Compound  Space group  Method  Remark  Result  lab value
platinum disulfide  P6_3mc, hexagonal  HSE06+D3(BJ)  -  computed band gap 1.30 eV  PtS2 (P-3m1): band gap = 0.95 eV (layer-type structure)
Mn2PtNi9  P-3m1, trigonal  DFT-PBEsol  without LO-TO splitting  top optical phonon 292 cm⁻¹  -